First-principles data

Q: What does DFT (r2SCAN) give for La5Zn4Al [P4/mmm]?
A: The formation energy from the elements is -0.33 eV atom⁻¹.